Computed values

Compound, System, Theory, Remark, Infrared band strength per cell for out-of-plane polarisation [km/mol]
"hydroxylated α-cristobalite SiO2(101) (single silanols, 4.9 OH/nm²)", "band of the O-H stretch of weakly hydrogen-bonded OH bonded to Si and Zn (one mode per cell) at the reacting site before the step Zn-O-H* + Hf(NMe2)4 → Zn-O-Hf(NMe2)3* + HNMe2 (earlier: ZnMe2 binds at O-H and loses Me as CH4, then H2O replaces the grafted group's Me with OH, releasing CH4), 1.6 nm² cell", DFT (PBEsol), not checked against measurements, 0.0